Computed values

Crystal & Space group & System & Method & Remark & Result \\
\hline
an extra Co atom in amorphous TiSi2O6 & - & mean over cells' lowest sites & HSE06 on r²SCAN geometries & not checked against measurements; a learned potential made the glass; charge or spin leaves the guest in some cells; this method may prefer other sites & (+1/0) thermodynamic transition level above the valence band edge 4.37 eV \\
CuAu-ordered AlGaAs$_2$ & No. 115 & nickel interstitial, alloy with an ordered atomic arrangement & r²SCAN with HSE06 band edges & a lower state may be missing; less sure for a partly filled d or f shell & (+1/0) thermodynamic transition level above the valence band edge 0.43 eV; donor ionization energy (+1/0) 1.41 eV \\
silicon (Si) & - & tin–nitrogen complex (Sn$_{Si}$–N$_{i}$), spin state with total moment 1 μB for defect charge 0 and 0 μB for defect charge -1, metastable form of the defect at charge 0 & HSE & - & acceptor ionization energy (0/−1) 1.02 eV; (0/−1) thermodynamic transition level below the conduction band edge 0.12 eV \\
4H-silicon carbide & - & carbon–chlorine complex (C$_{Si}$–Cl$_{C}$), energetically preferred configuration in each charge state & r²SCAN & its two charges lie on unlike sites or axes; not checked against measurements & (+2/+1) thermodynamic transition level above the valence band edge 1.57 eV; pressure coefficient of the (+2/+1) charge transition level with respect to the valence band edge -4 meV/GPa; pressure coefficient of the depth of the (+2/+1) charge transition level below the conduction band edge 6 meV/GPa \\
gallium nitride (GaN) & - & lithium–zinc complex (Li$_{Ga}$–Zn$_{Ga}$), spin state with total moment 1 μB for defect charge 0 and 2 μB for defect charge -1, metastable form of the defect at charge -1 & DD-r²SCAN & - & acceptor ionization energy (0/−1) 3.01 eV; (0/−1) thermodynamic transition level below the conduction band edge 0.68 eV \\
gallium arsenide (GaAs) & - & copper–hydrogen complex (Cu$_{Ga}$–H$_{i}$), total magnetization (μB): 1 for q = 0, 0 for q = -1 & HISS & this method missed its lab check & acceptor ionization energy (0/−1) 0.23 eV; (0/−1) thermodynamic transition level below the conduction band edge 1.49 eV \\
interstitial O in amorphous In-Ga-Zn-O with an In:Ga:Zn atomic ratio of 5:1:3 & - & where the defect of charge 0 is a peroxide species, first O coordinated to Zn at 1.97 Å and In at 2.35 Å, second to In at 2.11 and 2.16 Å & HSE & a learned potential made the glass; not checked against measurements, and a related check on crystals missed; one site in one model & (0/−2) thermodynamic transition level above the valence band edge 1.34 eV \\
cubic strontium titanate & - & palladium on the strontium site & DD-RSH-CAM & less sure for a partly filled d or f shell & acceptor ionization energy (0/−1) 3.00 eV; (0/−1) thermodynamic transition level below the conduction band edge 1.27 eV; (−1/−2) thermodynamic transition level above the valence band edge 3.77 eV; (−1/−2) thermodynamic transition level below the conduction band edge 0.50 eV \\
zinc-blende aluminum phosphide & No. 216 & bromine on the phosphorus site & HSE & a less sure level; may be too deep & (+2/+1) thermodynamic transition level above the valence band edge 1.83 eV; (+2/+1) thermodynamic transition level below the conduction band edge 0.46 eV; (+1/0) thermodynamic transition level above the valence band edge 2.18 eV; donor ionization energy (+1/0) 0.11 eV \\
cubic CdMg$_3$Te$_4$ & No. 215 & iron on the cadmium site, alloy with an ordered atomic arrangement & HSE & spin-orbit coupling matters here, and is left out; less sure for a partly filled d or f shell; the host's gap may be too narrow; this method missed its lab check & (+1/0) thermodynamic transition level above the valence band edge 0.21 eV; donor ionization energy (+1/0) 2.55 eV; acceptor ionization energy (0/−1) 2.59 eV; (0/−1) thermodynamic transition level below the conduction band edge 0.16 eV \\
cadmium telluride (CdTe) & - & rhenium on the cadmium site & G₀W₀@r²SCAN + r²SCAN+rVV10 relaxation energies & spin-orbit coupling matters here, and is left out; less sure for a partly filled d or f shell; not converged with the cell's size; not checked against measurements & (+2/+1) thermodynamic transition level above the valence band edge 0.47 eV \\
CdI2-type hafnium disulfide & - & titanium interstitial & G₀W₀@r²SCAN + r²SCAN+rVV10 relaxation energies & a lower state may be missing; not converged with the cell's size; less sure for a partly filled d or f shell; a charge may not be stable; the guest may have taken a host atom's site; not checked against measurements & (+4/+3) thermodynamic transition level above the valence band edge 0.85 eV \\
monoclinic hafnium oxide & No. 14 & barium on the hafnium site & HSE & the host's gap may be too narrow & (0/−2) thermodynamic transition level above the valence band edge 1.55 eV; (0/−2) thermodynamic transition level below the conduction band edge 4.17 eV \\
K adatom defect in free-standing monolayer GaSe & - & - & dielectric-dependent range-separated hybrid r²SCAN & a shallow level, mostly set by the cell's size; depends on the cell's size; one charge is never the lowest (negative U); such values missed their lab check & (+1/0) thermodynamic transition level above the valence band edge 2.99 eV; donor ionization energy (+1/0) 0.74 eV; vacuum-referenced (+1/0) charge transition level -3.80 eV \\
Ge interstitial in a-AlN & - & mean of per-cell minimum-energy sites & r²SCAN & not checked against measurements; a learned potential made the glass & (+2/0) thermodynamic transition level above the valence band edge 1.32 eV \\
tetragonal perovskite barium titanate & - & sodium on the barium site & HSE & the perfect host is probably unstable at 0 K; the host's gap is unsure; not checked against measurements & (+1/−1) thermodynamic transition level above the valence band edge 0.63 eV; (+1/−1) thermodynamic transition level below the conduction band edge 2.72 eV \\